In2TeO6 (P321), interstitial Te by r2SCAN with HSE06 band edges (remark: further charges may be stable) → emission linewidth at 300 K for electron capture by the +6 charge state 0.52 eV
α-quartz SiO2 (P3221), Mg on Si's site next to a vacancy of O by HSE06 hybrid DFT (remark: the host may rearrange around Mg_Si–v_O(+2); a lower state of Mg_Si–v_O(+2) may be missing; Mg_Si–v_O(+2) may not be converged; the host may rearrange around Mg_Si(+1); a lower state of Mg_Si(+1) may be missing) → association energy (Fermi energy at the valence band edge, positive means attraction) 1.70 eV
IrRu₂V (P1), (001)-oriented surface, RuIr termination above VIr by r2SCAN meta-GGA → WF 4.90 eV
CdMg₃Te₄ (P-4m2), point defect Li_Mg, defect at 2f (0.5, 0.5, 0.25), synthesis conditions under which it forms most readily by r2SCAN+rVV10 with HSE06 band edges (remark: further charges may be stable) → energy of defect formation with the Fermi level at the gap centre 0.17 eV
α-Zr₂N₂S, (0001)-oriented surface, half a layer of S termination above Zr by r2SCAN meta-GGA → directionally averaged tensile surface stress -0.6 N/m
chalcopyrite BeSiP₂, point defect Fe_Be, optimal growth conditions for forming the defect by r2SCAN with HSE06 band edges → energy of defect formation with the Fermi level at the gap centre 1.09 eV
Ta0.5Mn0.5B2 (P6/mmm), random alloy by r2SCAN meta-GGA → ΔHf -0.50 eV/atom
AlMnSc (Imma) by r2SCAN meta-GGA → Mn–Mn nearest-neighbor distance 2.62 Å, distance between the nearest manganese and aluminum atoms 2.65 Å, distance between the nearest scandium and aluminum atoms 3.09 Å
Ga₂Cu₂Te₃S (C2), (110)-oriented surface, Te termination above Ga, from the bulk band edges by r2SCAN+rVV10 → CBM depth below vacuum 4.06 eV
Ba₃BPS₇ (Pnma), (102)-oriented surface, 2 S termination above Ba₂S₂ by r2SCAN+rVV10 → energy of occupied surface states above the valence band maximum 1.08 eV, onset of empty surface states below the bulk CB edge 0.30 eV, directionally averaged tensile surface stress -0.2 N/m
Zn₂HgTe₃ (Cc), point defect Zn_Hg, optimal growth conditions for forming the defect by r2SCAN+rVV10 with HSE06 band edges → energy of defect formation with the Fermi level at the gap centre 0.05 eV
Sc₃N₂ (P-3m1), (10-10)-oriented surface, half a layer of Sc termination above ScN by r2SCAN meta-GGA → surface energy γ 2.17 J/m²
AlTi₂N MAX phase, dilute Zn solute by r2SCAN meta-GGA (remark: it replaces Al; with a chemical potential of -0.78 eV for the replaced atom) → solution enthalpy referenced to the pure solute element -0.20 eV
L11 AgPt, (01-12)-oriented surface, AgPt termination above AgPt by r2SCAN meta-GGA → directionally averaged tensile surface stress 3.1 N/m
YSrBS₄ (P2₁/m), (110)-oriented surface, B termination above half a layer of S and 2 S, from the bulk band edges by HSE06 hybrid DFT → ionization potential 6.21 eV
cubic Sn₂K₂O₃, (100)-oriented surface, O termination above Sn₄O₂, from the bulk band edges by r2SCAN meta-GGA (remark: The ionisation energy lies outside the usual range, so it may be wrong) → ionization potential 3.38 eV